DFT results

ordered Hf<sub>0.2</sub>Zr<sub>0.8</sub>N (space group R-3m) by optB88-vdW -> density of electronic states g(E) within roughly 0.2 eV on either side of the Fermi level 0.352 states/eV per atom
YPtCu<sub>4</sub> (space group F-43m) by GGA-PBEsol -> density of electronic states g(E) within roughly 0.2 eV on either side of the Fermi level 0.602 states/eV per atom
ZrZn<sub>2</sub>Al (space group P4/mmm), in the unit cell of ZrZn<sub>2</sub>Ga by GGA-PBEsol -> density of electronic states g(E) within roughly 0.2 eV on either side of the Fermi level 0.319 states/eV per atom, mean Fermi speed 6.131 10⁵ m/s, G<sub>Hill</sub> 76.65 GPa, Young's modulus (Voigt–Reuss–Hill average) 188.5 GPa, stiffness matrix element C11 200.6 GPa, stiffness matrix element C12 86.64 GPa
TiVWGe<sub>6</sub> (space group P2) by DFT-LDA -> density of electronic states g(E) within roughly 0.2 eV on either side of the Fermi level 0.472 states/eV per atom
Co<sub>3</sub>NiAl<sub>4</sub> (space group R3), -1.5% [11-20] uniaxial strain, lateral dimensions fixed by GGA-PBE -> density of electronic states g(E) within roughly 0.2 eV on either side of the Fermi level 0.753 states/eV per atom, strain energy per atom 2.301 meV atom⁻¹, tension-positive uniaxial stress -3.932 GPa
LaPt<sub>3</sub>B (space group P6/mmm) by GGA-PBE -> density of electronic states g(E) within roughly 0.2 eV on either side of the Fermi level 0.407 states/eV per atom
GdPt<sub>4</sub>In (space group F-43m), +1.5% biaxial strain parallel to (001) by PBEsol+U -> density of electronic states g(E) within roughly 0.2 eV on either side of the Fermi level 0.550 states/eV per atom, spin polarisation near the Fermi level 6.51 %, largest local spin magnetic moment μ<sub>spin</sub> 6.893 μB
TiPd<sub>2</sub>Cd (space group P4/mmm) by GGA-PBE -> density of electronic states g(E) within roughly 0.2 eV on either side of the Fermi level 0.817 states/eV per atom, mean Fermi speed 3.223 10⁵ m/s
TaWRu<sub>3</sub>Co<sub>3</sub> (space group P4mm), (001)-plane biaxial strain: +1.5%, cell clamped out of plane by PBEsol+SOC -> density of electronic states g(E) within roughly 0.2 eV on either side of the Fermi level 0.951 states/eV per atom
ReSSe (space group P-6m2) by rSCAN -> density of electronic states g(E) within roughly 0.2 eV on either side of the Fermi level 0.808 states/eV per atom
BaAlGe (space group P-6m2) by DFT-LDA -> density of electronic states g(E) within roughly 0.2 eV on either side of the Fermi level 0.577 states/eV per atom, mean Fermi speed 4.223 10⁵ m/s
Fe<sub>2</sub>CoMn (space group P4/mmm) by GGA-PBEsol -> density of electronic states g(E) within roughly 0.2 eV on either side of the Fermi level 1.563 states/eV per atom, mean Fermi speed 2.811 10⁵ m/s, largest local spin magnetic moment μ<sub>spin</sub> 0.257 μB
ordered TiVSi<sub>1.5</sub>Ge<sub>0.5</sub> (space group Pm) by r²SCAN -> density of electronic states g(E) within roughly 0.2 eV on either side of the Fermi level 0.649 states/eV per atom
rock salt HfC (space group Fm-3m), pressurized to 3 GPa by LDA (VWN) -> density of electronic states g(E) within roughly 0.2 eV on either side of the Fermi level 0.146 states/eV per atom
InVP2Cl2 (space group Amm2, #38) by vdW-DF2 (remark: doubtful) -> density of electronic states g(E) within roughly 0.2 eV on either side of the Fermi level 0.517 states/eV per atom
hcp Al by revTPSS -> density of electronic states g(E) within roughly 0.2 eV on either side of the Fermi level 0.408 states/eV per atom, mean Fermi speed 14.90 10⁵ m/s
simple cubic Bi by WC -> density of electronic states g(E) within roughly 0.2 eV on either side of the Fermi level 0.536 states/eV per atom, mean Fermi speed 17.15 10⁵ m/s
SrPbRu2O6 (space group I-42m), -0.5% biaxial strain in the (001) plane by GGA-PBE -> density of electronic states g(E) within roughly 0.2 eV on either side of the Fermi level 0.474 states/eV per atom, spin polarisation near the Fermi level -34.46 %, largest local spin magnetic moment μ<sub>spin</sub> 0.973 μB, strain energy per atom 0.504 meV atom⁻¹, average in-plane normal stress (+ tensile, − compressive) -1.271 GPa
MnNi<sub>3</sub>Al<sub>2</sub> (space group P4/mmm), -2.25% [100] uniaxial strain by r²SCAN -> density of electronic states g(E) within roughly 0.2 eV on either side of the Fermi level 0.474 states/eV per atom, spin polarisation near the Fermi level -25.25 %, largest local spin magnetic moment μ<sub>spin</sub> 3.745 μB
VSnS<sub>2</sub>Se<sub>2</sub> (space group P3m1), +1.6% biaxial strain parallel to (0001) by r2SCAN+D3(BJ) -> density of electronic states g(E) within roughly 0.2 eV on either side of the Fermi level 0.350 states/eV per atom, spin polarisation near the Fermi level 80.21 %, largest local spin magnetic moment μ<sub>spin</sub> 1.443 μB, strain energy per atom 4.447 meV atom⁻¹, average in-plane normal stress (+ tensile, − compressive) 1.962 GPa
Nb<sub>3</sub>Sn (space group Pm-3m) by GGA-PBE -> density of electronic states g(E) within roughly 0.2 eV on either side of the Fermi level 1.042 states/eV per atom
ZrTa2C3 (space group P-3m1) by GGA-PBEsol -> density of electronic states g(E) within roughly 0.2 eV on either side of the Fermi level 0.287 states/eV per atom
Nb3Ir (space group Pm-3n) by PBE+SOC (remark: doubtful: the k-mesh, or the interpolation on it, may be too coarse) -> density of electronic states g(E) within roughly 0.2 eV on either side of the Fermi level 0.688 states/eV per atom
Mg<sub>2</sub>Pb (space group Fm-3m), +1.5% [001] uniaxial strain by GGA-PBEsol -> density of electronic states g(E) within roughly 0.2 eV on either side of the Fermi level 0.103 states/eV per atom, strain energy per atom 0.837 meV atom⁻¹, tension-positive uniaxial stress 0.721 GPa